Calculations on the niobium bismuth chloride NbBiCl (P3m1, #156) with rev-vdW-DF2 yield a formation energy per atom of -0.5 eV per atom.